{"compound": "gas-phase dissociative electron attachment e⁻ + RhCp(chd) → Rh(chd)⁻ + Cp", "system": "chd: 1,3-cyclohexadiene", "method": "PBE0-D3(BJ)//ωB97X-D3(BJ)", "remark": "not checked against measurements", "E_th (thermochemical, 0 K) [eV]": 4.00}
{"compound": "dissociative electron attachment to gas-phase Mo(C2H4)(CO) producing Mo(CO)⁻ and C2H4", "method": "PBE0-D3(BJ)//ωB97X-D3(BJ)", "remark": "not checked against measurements; a ground state's spin is unsure", "E_th (thermochemical, 0 K) [eV]": 0.92}
{"compound": "gas-phase dissociative ionization e⁻ + Zn(OSiMe3)2 → Zn(OSiMe3) + OSiMe3⁺ (rearranged) + 2 e⁻", "method": "B2GP-PLYP-D3(BJ)//ωB97X-D3(BJ)", "remark": "not checked against measurements", "E_th (thermochemical, 0 K) [eV]": 10.41}
{"compound": "gas-phase ion-pair formation e⁻ + WCl5(OMe2) → WCl5⁻ + Me2O⁺ + e⁻", "method": "PBE0-D3(BJ)//ωB97X-D3(BJ)", "remark": "not checked against measurements", "E_th (thermochemical, 0 K) [eV]": 7.05}
{"compound": "the gas-phase dissociative ionization e⁻ + Al(EtCp) → Al⁺ + EtCp + 2 e⁻", "method": "r²SCAN-D4//ωB97X-D3(BJ)", "remark": "not checked against measurements", "E_th (thermochemical, 0 K) [eV]": 9.96}
{"compound": "formation of the Rh(OH)⁺/O⁻ ion pair in electron collisions with free RhO(OH) molecules", "method": "ωB97M-V//ωB97X-D3(BJ)", "remark": "not checked against measurements; unsure, as CCSD(T) disagrees; a ground state's spin is unsure", "E_th (thermochemical, 0 K) [eV]": 10.81}
{"compound": "gas-phase dissociative electron attachment e⁻ + ZnEt(OtBu) → ZnEt⁻ + OtBu", "method": "ωB97M-V//ωB97X-D3(BJ)", "remark": "not checked against measurements", "E_th (thermochemical, 0 K) [eV]": 3.00}
{"compound": "the gas-phase dissociative electron attachment e⁻ + NbFCl2 → NbFCl + Cl⁻", "method": "CCSD(T)//ωB97X-D3(BJ)", "remark": "not checked against measurements", "E_th (thermochemical, 0 K) [eV]": 0.83}
{"compound": "gas-phase dissociative ionization e⁻ + SiCl2(NCMe) → SiCl2⁺ + MeCN + 2 e⁻", "system": "NCMe: acetonitrile", "method": "ωB97M-V//ωB97X-D3(BJ)", "remark": "not checked against measurements", "E_th (thermochemical, 0 K) [eV]": 10.03}
{"compound": "the gas-phase dissociative electron attachment e⁻ + SiEtF → SiF + C2H5⁻", "method": "B2GP-PLYP-D3(BJ)//ωB97X-D3(BJ)", "remark": "not checked against measurements", "E_th (thermochemical, 0 K) [eV]": 3.28}
{"compound": "the gas-phase dissociative electron attachment e⁻ + AsOCl3 → AsOCl2⁻ + Cl", "method": "r²SCAN-D4//ωB97X-D3(BJ)", "remark": "not checked against measurements", "E_th (thermochemical, 0 K) [eV]": -1.33}
{"compound": "the gas-phase dissociative electron attachment e⁻ + CH2FCl → CH2Cl + F⁻", "method": "ωB97M-V//ωB97X-D3(BJ)", "remark": "not checked against measurements", "E_th (thermochemical, 0 K) [eV]": 1.36}
{"compound": "gas-phase dissociative ionization e⁻ + SiMe(OMe) → Si(OMe) + CH3⁺ + 2 e⁻", "method": "PBE0-D3(BJ)//ωB97X-D3(BJ)", "remark": "not checked against measurements", "E_th (thermochemical, 0 K) [eV]": 13.05}
{"compound": "gas-phase dissociative ionization e⁻ + RhMeF2 → RhF2 + CH3⁺ + 2 e⁻", "method": "CCSD(T)//ωB97X-D3(BJ)", "remark": "not checked against measurements", "E_th (thermochemical, 0 K) [eV]": 11.71}
{"compound": "the gas-phase dissociative electron attachment e⁻ + MnCp(NH2) → Mn(NH2)⁻ + Cp", "method": "r²SCAN-D4//ωB97X-D3(BJ)", "remark": "not checked against measurements", "E_th (thermochemical, 0 K) [eV]": 2.57}
{"compound": "dissociative electron attachment to gas-phase C2H5F producing CH2F⁻ and CH3", "system": "parent molecule: fluoroethane", "method": "CCSD(T)//ωB97X-D3(BJ)", "remark": "not checked against measurements", "E_th (thermochemical, 0 K) [eV]": 3.72}
{"compound": "the gas-phase dissociative electron attachment e⁻ + SbCl2(OEt) → SbCl(OEt)⁻ + Cl", "method": "ωB97M-V//ωB97X-D3(BJ)", "remark": "not checked against measurements", "E_th (thermochemical, 0 K) [eV]": 2.01}
{"compound": "gas-phase dissociative electron attachment e⁻ + InMe2(NC4H8) → InMe(NC4H8)⁻ + CH3", "system": "ligand: pyrrolidino", "method": "B2GP-PLYP-D3(BJ)//ωB97X-D3(BJ)", "remark": "not checked against measurements", "E_th (thermochemical, 0 K) [eV]": 1.03}
{"compound": "dissociative ionization of gas-phase TaOI2 by electron impact to give TaOI⁺ + I + 2e⁻", "method": "CCSD(T)//ωB97X-D3(BJ)", "remark": "not checked against measurements", "E_th (thermochemical, 0 K) [eV]": 11.40}
{"compound": "the gas-phase dissociative electron attachment e⁻ + tBuNHNH2 → CH3C(CH2)(CH3)NHNH2 + H⁻", "system": "parent molecule: tert-butylhydrazine", "method": "r²SCAN-D4//ωB97X-D3(BJ)", "remark": "not checked against measurements", "E_th (thermochemical, 0 K) [eV]": 3.39}
{"compound": "gas-phase dissociative electron attachment e⁻ + i-C3F7I → CF3CFI⁻ + CF3", "system": "parent molecule: heptafluoro-2-iodopropane", "method": "ωB97M-V//ωB97X-D3(BJ)", "remark": "not checked against measurements", "E_th (thermochemical, 0 K) [eV]": 1.54}
{"compound": "the gas-phase dissociative ionization e⁻ + MgCl(OtBu) → Mg(OtBu)⁺ (rearranged) + Cl + 2 e⁻", "method": "r²SCAN-D4//ωB97X-D3(BJ)", "remark": "not checked against measurements", "E_th (thermochemical, 0 K) [eV]": 11.81}
{"compound": "gas-phase electron-impact dissociative ionization OsBr + e⁻ → Br⁺ + Os + 2e⁻", "method": "PBE0-D3(BJ)//ωB97X-D3(BJ)", "remark": "not checked against measurements; includes a large, rough spin-orbit shift", "E_th (thermochemical, 0 K) [eV]": 14.94}
{"compound": "formation of the GeOCl⁺/Cl⁻ ion pair in electron collisions with free GeOCl2 molecules", "method": "PBE0-D3(BJ)//ωB97X-D3(BJ)", "remark": "not checked against measurements", "E_th (thermochemical, 0 K) [eV]": 9.30}
{"compound": "the gas-phase ion-pair formation e⁻ + NEt2 → CH3CH2NCH2⁺ + CH3⁻ + e⁻", "system": "parent molecule: diethylaminyl radical", "method": "r²SCAN-D4//ωB97X-D3(BJ)", "remark": "not checked against measurements", "E_th (thermochemical, 0 K) [eV]": 9.76}
{"compound": "the gas-phase ion-pair formation e⁻ + GeMe2Br2 → GeMe2Br⁺ + Br⁻ + e⁻", "method": "ωB97M-V//ωB97X-D3(BJ)", "remark": "not checked against measurements", "E_th (thermochemical, 0 K) [eV]": 7.17}
{"compound": "gas-phase dissociative electron attachment e⁻ + AuMe(PH3) → AuMe⁻ + PH3", "method": "CCSD(T)//ωB97X-D3(BJ)", "remark": "not checked against measurements", "E_th (thermochemical, 0 K) [eV]": 0.81}
{"compound": "dissociative electron attachment to gas-phase MoCl(NH2) producing MoCl⁻ and NH2", "method": "B2GP-PLYP-D3(BJ)//ωB97X-D3(BJ)", "remark": "not checked against measurements; a ground state's spin is unsure", "E_th (thermochemical, 0 K) [eV]": 2.35}
{"compound": "electron-induced heterolysis of gas-phase W(PH3) into the W anion and the PH3 cation", "method": "CCSD(T)//ωB97X-D3(BJ)", "remark": "not checked against measurements; includes a large, rough spin-orbit shift; a ground state's spin is unsure; the neutral has a lower form", "E_th (thermochemical, 0 K) [eV]": 9.58}
{"compound": "the gas-phase dissociative ionization e⁻ + Rh(dmae) → Rh + dmae⁺ (rearranged) + 2 e⁻", "system": "dmae: 2-dimethylaminoethoxo", "method": "ωB97M-V//ωB97X-D3(BJ)", "remark": "not checked against measurements; a ground state's spin is unsure; spin-contaminated; an atom's spin-orbit lowering may be too small", "E_th (thermochemical, 0 K) [eV]": 8.25}
{"compound": "reaction MoH(CO)3(g) + e⁻ → MoH(CO)2(g) + CO⁺(g) + 2e⁻", "method": "ωB97M-V//ωB97X-D3(BJ)", "remark": "not checked against measurements", "E_th (thermochemical, 0 K) [eV]": 15.59}
{"compound": "the gas-phase dissociative ionization e⁻ + RuClBr3 → RuClBr2⁺ + Br + 2 e⁻", "method": "ωB97M-V//ωB97X-D3(BJ)", "remark": "not checked against measurements; a ground state's spin is unsure", "E_th (thermochemical, 0 K) [eV]": 11.27}